HSE06 ΔSCF on r2SCAN+rVV10 geometries run on clean β-Ga₂O₃(010) surface, surface Ga atom (bonded to 3 O, and to N of the adsorbate; level with the adsorbate-free surface's top heavy atom; one of 2 alike) beside the adsorbed product of the step Hf(NMe2)4 → Hf(NMe2)3* + NMe2*, coverage 0.73 per nm² (remark: its lab check passed, but had no case like this; the surface is metastable, as it has a lower form; the product may have lower forms) finished: core-level Ga 2p3/2 binding-energy shift (relative to the substrate's own line) = -0.38 eV
ωB97M-V/SMD//B3LYP-D4 run on neutral hydrolysis of the W–N bond of WO₂(OH)-NHWO₂OH (a model cluster for the oxidized tungsten nitride surface) in water, 3 further explicit waters, in pure water, hydrolysis (remark: this method missed its lab check; the change with temperature is unreliable; the metal has fewer neighbors than in many solids, so may react far more easily than its film; the metal may hold too few waters; ωB97M-V's barriers on metals are below measured ones; forms with a further bridge, which can be much lower, were left out) finished: Gibbs energy barrier at 80 °C (largest rise from the reactants or any minimum reached first) = 27.2 kJ/mol, log10 of the Eyring rate per bond in s⁻¹ (80 °C, in pure water) = 8.8, Gibbs energy barrier at 160 °C (largest rise from the reactants or any minimum reached first) = 27.6 kJ/mol, log10 of the Eyring rate per bond in s⁻¹ (160 °C, in pure water) = 9.6
LAK on r2SCAN geometries run on amorphous mixed oxide of indium, gallium and zinc in the atomic proportions 3:2:1, Ga atom (bonded to 4 O; 2.84 Å from the defect) at an O vacancy holding two H (charge 0; as two H on metals; the missing O was bonded to 1 In, 1 Ga and 1 Zn; nearest metals Ga at 1.8 Å, Zn at 1.9 Å, In at 2.2 Å, Ga at 3.2 Å and Ga at 3.5 Å) (remark: such values missed their lab check; a learned potential made the glass) finished: quadrupole coupling C_Q of ⁷¹Ga = 20.4 MHz
rev-vdW-DF2 run on reaction Ru(chd)(CO)3* + O* → Ru(chd)(CO)2* + CO2* on Ru(10-15) precovered with 5.9 O per nm², 1.69 nm² cell, chd: 1,3-cyclohexadiene (remark: the barrier may be far too high, as the path may not begin at the reactant's lowest pose; the layer rearranges into a higher form than its reference, and a lower one may exist; the search may have missed a lower arrangement of the layer) finished: Ru-O distance in the transition state (breaking bond) = 2.93 Å, C-O distance in the transition state (forming bond) = 1.90 Å, magnitude of the transition state's imaginary frequency (rigid slab) = 316 cm-1, net Bader charge on the adsorbate in the transition state = -1.16 e, zero-point correction to the forward barrier = -0.03 eV
r2SCAN+rVV10 run on Ta(110) with 0.8 Cl per nm² on its terrace, etch step *TaOCl + *Cl → TaOCl2(g) (the Ta is an adatom, and takes Cl from the terrace), 1.23 nm² cell (remark: the open-shell product is less sure) finished: zero-point correction to the reaction energy (to the separated products) = -0.03 eV
LAK on r2SCAN geometries run on amorphous ternary oxide containing indium and gallium in a mole ratio of 1 to 5, Ga atom (bonded to 4 O; 3.07 Å from the defect) at an O vacancy holding one H (charge +1; as H on metal; the missing O was bonded to 3 Ga; nearest metals Ga at 1.9 Å, Ga at 2.1 Å, Ga at 2.4 Å, Ga at 3.4 Å and Ga at 3.6 Å) (remark: such values missed their lab check; a learned potential made the glass; includes a lasting rearrangement of the glass; the sign means little, as η is near 1) finished: quadrupole coupling C_Q of ⁷¹Ga = 11.3 MHz
LAK on r2SCAN geometries run on amorphous ternary oxide containing indium and gallium in a mole ratio of 1 to 1, O atom (bonded to 1 In and 2 Ga at 1.83 to 2.24 Å) (the lower in coupling of 2 such), defect-free, quenched sample 7 (remark: such values missed their lab check; a learned potential made the glass) finished: quadrupole coupling C_Q of ¹⁷O = 3.50 MHz
optB86b-vdW on r2SCAN geometries run on orthorhombic Ni1 Si1 [Pnma], interstitial Cd (Cdᵢ) diffusion, axes b < a < c (remark: not checked against measurements) finished: migration barrier (along [010]) = 2.11 eV, migration barrier (in all three dimensions) = 2.56 eV, solution energy at the highest saddle (against bulk Cd) = 5.50 eV
HSE06 on r2SCAN geometries run on amorphous mixed oxide of indium, gallium and zinc in the atomic proportions 3:1:2, Zn atom (bonded to 4 O; to 5 O without the defect; 3.70 Å from the defect) at an O vacancy with one H 3.3 Å away (charge -1; as H on metal; the missing O was bonded to 3 In and 1 Zn; the metals nearest to the vacant site are In at 1.7 Å, In at 2.1 Å, In at 2.5 Å, In at 2.7 Å and Zn at 3.7 Å) (remark: such values missed their lab check; a learned potential made the glass; it may ionize in a larger cell; metals trap two of the electrons, and in HSE06 such forms are almost never as stable as charge +1) finished: quadrupole coupling C_Q of ⁶⁷Zn = -16.9 MHz
LAK ΔSCF on r2SCAN geometries run on amorphous ternary oxide containing indium and zinc in a mole ratio of 1 to 1, In atom (with a share of the trapped electrons; neighbours O at 2.13, 2.17, 2.19 and 2.45 Å; nearest metal Zn at 2.73 Å; 1.84 Å from the defect) at an O vacancy (charge 0; the missing O was bonded to 2 In and 2 Zn; nearest metals Zn at 1.7 Å, In at 1.8 Å, In at 2.1 Å, Zn at 2.3 Å and Zn at 3.0 Å) (remark: not checked against measurements; a learned potential made the glass) finished: core-level In 3d binding-energy shift (relative to its element's mean in the defect-free film) = -0.45 eV
DFT-HSE06 run on Si, Te–Au defect pair (Te_Si–Au_Si), charge +1, spin 1, about C3v symmetry, nucleus: Si with 4 Si at 2.32 to 2.36 Å, 3.69 Å from the atom with the most spin, mean of 3 alike (remark: the ground state is unsure) finished: net spin on the atom (in its Voronoi cell) = 0.008 electrons, net s spin on the atom (in its PAW sphere) = -0.001 electrons, net p spin on the atom (in its PAW sphere) = -0.001 electrons, net d spin on the atom (in its PAW sphere) = 0.003 electrons
DD-r2SCAN run on alpha-quartz SiO2 [P3221], S on O's site next to Sn on Si's site, net spin 0 μB at charge 0 and 1 μB at charge -1 (remark: one vibration describes it poorly; such values missed their lab check) finished: Huang Rhys factor (charge 0, from the geometry of charge -1) = 85, effective phonon energy (charge 0, along the 0/-1 configuration coordinate) = 20 meV, Huang Rhys factor (charge -1, from the geometry of charge 0) = 70, effective phonon energy (charge -1, along the 0/-1 configuration coordinate) = 25 meV, emission width at 0 K (electron capture at charge 0) = 0.51 eV, emission width at 0 K (hole capture at charge -1) = 0.61 eV